Simulation summary

Formula & System & Theory & Remark & Smallest bond length d(Si–N) [Å] & Longest Si–N bond length [Å] & Length of the Si-Cl bond to the adsorbed species [Å] \\
\hline
bare β-Si3N4(10-10) & surface Si atom (bonded to 3 N, and to Cl of the adsorbate; 0.3 Å above the adsorbate-free surface's top heavy atom; one of 2 alike) beside intact adsorbed BCl3, coverage 0.76 per nm² & r2SCAN+rVV10 & at best metastable, as a reacted form is lower; a bond of the surface opens & 1.64 & 1.78 & 2.20 \\